Calculated properties

Task: estimate the an optimally tuned hybrid (PBE-based, with a spin-orbit correction) result for TlCu₃In₆SiTe₁₃ (P1, #1).
Answer: calculated excess of the least direct gap over the band gap, by the optimally tuned hybrid 0.08 eV

Q: What does an optimally tuned hybrid (PBE-based, with a spin-orbit correction) give for CaIn₂Se₄ (Cccm, #66)?
A: The calculated excess of the least direct gap over the band gap, by the optimally tuned hybrid is 0.13 eV.

Task: estimate the an optimally tuned hybrid (PBE-based, with a spin-orbit correction) result for MgGaSiN₃ (Cc, #9).
Answer: calculated excess of the least direct gap over the band gap, by the optimally tuned hybrid 0.15 eV

Task: estimate the an optimally tuned hybrid (PBE-based, with a spin-orbit correction) result for HfSnO₄ (P2₁2₁2, #18).
Answer: calculated excess of the least direct gap over the band gap, by the optimally tuned hybrid 0.02 eV

Q: What does an optimally tuned hybrid (PBE-based, with a spin-orbit correction) give for ScTaO4 (P-421m)?
A: The calculated excess of the least direct gap over the band gap, by the optimally tuned hybrid is 0.33 eV.

Q: What does an optimally tuned hybrid (PBE-based, with a spin-orbit correction) give for Ba₄Al₆O₁₃ (C2, #5)?
A: The calculated excess of the least direct gap over the band gap, by the optimally tuned hybrid is 0.06 eV.

Q: What does an optimally tuned hybrid (PBE-based, with a spin-orbit correction) give for InGa3N4 (Cmc21)?
A: The calculated excess of the least direct gap over the band gap, by the optimally tuned hybrid is 0.00 eV.

Q: What does an optimally tuned hybrid (PBE-based, with a spin-orbit correction) give for cadmium diarsenide (I4₁22, #98)?
A: The calculated excess of the least direct gap over the band gap, by the optimally tuned hybrid is 0.56 eV.

Task: estimate the an optimally tuned hybrid (PBE-based) result for Sc₂Si₄O₁₁ (C2/c, #15).
Answer: calculated excess of the least direct gap over the band gap, by the optimally tuned hybrid 0.14 eV, tuned share of exact exchange at short range 33.5 % and spread of the Wannier function that it's tuned on 0.98 Å²

Task: estimate the an optimally tuned hybrid (PBE-based, with a spin-orbit correction) result for CsSnBi (Pnma, #62).
Answer: calculated excess of the least direct gap over the band gap, by the optimally tuned hybrid 0.11 eV

Task: estimate the an optimally tuned hybrid (PBE-based, with a spin-orbit correction) result for double perovskite Sr₂YBiO₆.
Answer: calculated excess of the least direct gap over the band gap, by the optimally tuned hybrid 0.23 eV

Task: estimate the an optimally tuned hybrid (PBE-based) result for gamma-lithium metaborate.
Answer: calculated excess of the least direct gap over the band gap, by the optimally tuned hybrid 0.05 eV, tuned share of exact exchange at short range 35.9 % and spread of the Wannier function that it's tuned on 1.95 Å²